DFT-PBEsol run on InGa3P2As2 (space group Fmm2) finished: calculated band gap = 0.62 eV
DFT-r2SCAN run on zincblende Si0.5Ge0.5, (110) surface plane, 4.0 Å layer with hydrogen surface passivation finished: ionization energy = 5.19 eV